DFT results

With r²SCAN, we obtain for PtPd3Si2 (Pmc21, no. 26) an average Bader volume per Pd atom of 15.7 Å3, an average Bader volume per Pt atom of 18.6 Å3 and an average Bader volume per Si atom of 10.0 Å3. Calculations on Ga2InAg5 (Immm, no. 71) with r²SCAN yield an average Bader volume per Ag atom of 18.1 Å3, an average Bader volume per In atom of 20.4 Å3 and an average Bader volume per Ga atom of 16.1 Å3. With r²SCAN, we obtain for Mg7Ca (P-6m2, no. 187) an average Bader volume per Ca atom of 16.4 Å3 and an average Bader volume per Mg atom of 26.0 Å3. Calculations on Sc8GeTe4Se3 (R-3m, no. 166) with r²SCAN yield an average Bader volume per Sc atom of 12.1 Å3, an average Bader volume per Ge atom of 31.6 Å3, an average Bader volume per Te atom of 37.2 Å3 and an average Bader volume per Se atom of 30.2 Å3.